Computed values

We ran r²SCAN+rVV10 on wurtzite AlN with Be on 12.5% of the cation sites and Zr on 12.5% of the cation sites (stress-free, one quasi-random Al36Be6Zr6N48 cell, uniform polarization reversal through the layered hexagonal structure) (remark: this method missed its lab check; real films switch at far lower fields) and found that its intrinsic coercive field from the path's steepest slope (forward) is 21.0 MV/cm and its intrinsic coercive field from the path's steepest slope (backward) is 21.1 MV/cm. When In-doped polar orthorhombic HfO2 (Pca2₁) with In on 6.25% of cation sites and charge-compensating vacancies on 1.56% of O sites ((001) film at 0% biaxial strain, one quasi-random Hf30In2O63 cell, uniform polarization reversal through the tetragonal structure) is calculated with LDA (remark: the same calculation in r2SCAN+rVV10 missed its lab check; real films switch at far lower fields), the intrinsic coercive field from the path's steepest slope (forward) is 15.5 MV/cm and the intrinsic coercive field from the path's steepest slope (backward) is 15.5 MV/cm. We ran LDA on Eu-doped polar orthorhombic Hf0.5Zr0.5O2 (Pca2₁) with Eu on 12.5% of cation sites and charge-compensating vacancies on 3.12% of O sites (stress-free, one quasi-random Hf14Zr14Eu4O62 cell, uniform polarization reversal with oxygen crossing the cation planes, through Pbcm) (remark: the same calculation in r2SCAN+rVV10 missed its lab check; real films switch at far lower fields) and found that its intrinsic coercive field from the path's steepest slope (forward) is 20.9 MV/cm and its intrinsic coercive field from the path's steepest slope (backward) is 29.2 MV/cm. We ran r²SCAN on wurtzite ZnS with Ca on 4.17% of the cation sites (stress-free, one quasi-random Zn46Ca2S48 cell, uniform polarization reversal through the layered hexagonal structure) (remark: the same calculation in r2SCAN+rVV10 missed its lab check; real films switch at far lower fields) and found that its intrinsic coercive field from the path's steepest slope (forward) is 29.4 MV/cm and its intrinsic coercive field from the path's steepest slope (backward) is 29.5 MV/cm. When Se-doped wurtzite ZnO (4.17% anion substitution) (stress-free, Zn48O46Se2 cell, uniform polarization reversal through the layered hexagonal structure) is calculated with LDA (remark: the same calculation in r2SCAN+rVV10 missed its lab check; real films switch at far lower fields), the intrinsic coercive field from the path's steepest slope (forward) is 24.4 MV/cm and the intrinsic coercive field from the path's steepest slope (backward) is 23.8 MV/cm. We ran r²SCAN+rVV10 on polar orthorhombic ZrO2 (Pca2₁) with N on 3.12% of anion sites, charge-compensated by vacancies on 1.56% of O sites ((001) film at -2% biaxial strain, Zr32O61N2 cell, uniform polarization reversal with the polar and spacer layers swapping roles) (remark: this method missed its lab check; real films switch at far lower fields) and found that its intrinsic coercive field from the path's steepest slope (forward) is 10.2 MV/cm and its intrinsic coercive field from the path's steepest slope (backward) is 6.1 MV/cm. When polar orthorhombic ZrO2 (space group Pca2_1) with 3.12% of the cations replaced by Al and 1.56% of the anions replaced by H (stress-free, one quasi-random Zr31AlO63H cell, uniform polarization reversal through the tetragonal structure) is calculated with r²SCAN+rVV10 (remark: this method missed its lab check; real films switch at far lower fields), the intrinsic coercive field from the path's steepest slope (forward) is 9.7 MV/cm and the intrinsic coercive field from the path's steepest slope (backward) is 7.2 MV/cm. We ran LDA on polar orthorhombic ZrO2 (space group 29) with a cation-site Ce fraction of 12.5% ((111) film at 0% biaxial strain, one quasi-random Zr28Ce4O64 cell, uniform polarization reversal with oxygen crossing the cation planes, through Pbcm) (remark: the same calculation in r2SCAN+rVV10 missed its lab check; real films switch at far lower fields) and found that its intrinsic coercive field from the path's steepest slope (forward) is 14.1 MV/cm and its intrinsic coercive field from the path's steepest slope (backward) is 14.2 MV/cm. When polar orthorhombic HfO2 (space group 29) with a cation-site Sn fraction of 6.25% ((111) film at +2% biaxial strain, one quasi-random Hf30Sn2O64 cell, uniform polarization reversal with oxygen crossing the cation planes, through Pbcm) is calculated with r²SCAN (remark: the same calculation in r2SCAN+rVV10 missed its lab check; real films switch at far lower fields), the intrinsic coercive field from the path's steepest slope (forward) is 17.9 MV/cm and the intrinsic coercive field from the path's steepest slope (backward) is 18.4 MV/cm. When polar orthorhombic (Pca21) Hf0.5Zr0.5O2 with Y on 6.25% of the cation sites and Ta on 6.25% of the cation sites ((001) film at 0% biaxial strain, one quasi-random Hf14Zr14Y2Ta2O64 cell, uniform polarization reversal through the tetragonal structure) is calculated with LDA (remark: the same calculation in r2SCAN+rVV10 missed its lab check; real films switch at far lower fields), the intrinsic coercive field from the path's steepest slope (forward) is 12.8 MV/cm and the intrinsic coercive field from the path's steepest slope (backward) is 12.0 MV/cm. When AlN (wurtzite), Mg content 8.33% and Zr content 8.33% of cation sites ((0001) film at +1% biaxial strain, one quasi-random Al40Mg4Zr4N48 cell, uniform polarization reversal through the layered hexagonal structure) is calculated with LDA (remark: the same calculation in r2SCAN+rVV10 missed its lab check; real films switch at far lower fields), the intrinsic coercive field from the path's steepest slope (forward) is 22.6 MV/cm and the intrinsic coercive field from the path's steepest slope (backward) is 22.2 MV/cm. We ran r²SCAN on polar orthorhombic (Pca21) Hf0.5Zr0.5O2 with Sr on 3.12% of the cation sites and Ta on 6.25% of the cation sites (stress-free, one quasi-random Zr15Hf14Ta2SrO64 cell, uniform polarization reversal through the tetragonal structure) (remark: the same calculation in r2SCAN+rVV10 missed its lab check; real films switch at far lower fields) and found that its intrinsic coercive field from the path's steepest slope (forward) is 11.5 MV/cm and its intrinsic coercive field from the path's steepest slope (backward) is 12.0 MV/cm. We ran r²SCAN on Hf0.5Zr0.5O2 in the polar orthorhombic phase (space group Pca2_1, No. 29) with uncompensated V_O on 1.56% of O sites ((111) film at 0% biaxial strain, one quasi-random Hf16Zr16O63 cell, uniform polarization reversal with oxygen crossing the cation planes, through Pbcm) (remark: the same calculation in r2SCAN+rVV10 missed its lab check; real films switch at far lower fields) and found that its intrinsic coercive field from the path's steepest slope (forward) is 16.2 MV/cm and its intrinsic coercive field from the path's steepest slope (backward) is 16.4 MV/cm.